Bi2IBr (Cm)
functional: PBE+D3
directionally averaged hole effective mass (harmonic mean): 0.516 mₑ

ordered Sn0.2Si0.8C (R3m), +1% (0001) biaxial strain
functional: GFN1-xTB (tight binding)
directionally averaged hole effective mass (harmonic mean): 1.207 mₑ
elastic strain energy: 3.478 meV per atom
average in-plane stress (tensile positive): 4.710 GPa

TiSn3S8 (R-3m)
functional: DFT-PBEsol
directionally averaged hole effective mass (harmonic mean): 0.797 mₑ

ordered Cs0.5K0.25Li0.25Cl (P4mm)
functional: rSCAN
remark: doubtful
directionally averaged hole effective mass (harmonic mean): 1.825 mₑ